Task: estimate the DFT (LDA) result for cubic TaIrCo4 [F-43m, cubic] ((001) biaxial strain, ε∥ = +1.5%, ε⊥ = 0).
Answer: net magnetization 0.68 μB/atom

Task: estimate the TASK result for IrCoZn2 [P4/mmm].
Answer: net magnetization 0.38 μB/atom

Task: estimate the DFT (PBEsol) result for tetragonal NiZr4N5 [I4/m, tetragonal].
Answer: net magnetization 0.13 μB/atom

Task: estimate the DFT (PBEsol) result for tetragonal rutile vanadium dioxide (+3% [110] uniaxial strain).
Answer: net magnetization 0.32 μB/atom